DFT results

## interstitial H in amorphous In-Sn oxide (In:Sn = 9:1), Fermi level at the conduction band minimum, against ½H2
DD-PBE0 results
remark: a learned potential made the glass; not checked against measurements
inter-sample standard deviation of the defect formation energy at its most stable site, charge +1: 0.19 eV
sample-to-sample standard deviation of the defect formation energy at the lowest-energy site (q = -1, only hydride configurations counted at q = -1): 0.18 eV

## interstitial H in amorphous In-Hf-Zn oxide (In:Hf:Zn = 3:1:2), Fermi level at the conduction band minimum, against ½H2
HSE06 (relaxed in HSE06) results
remark: a learned potential made the glass; not checked against measurements
inter-sample standard deviation of the defect formation energy at its most stable site, charge +1: 0.20 eV
sample-to-sample standard deviation of the defect formation energy at the lowest-energy site (q = -1, only hydride configurations counted at q = -1): 0.19 eV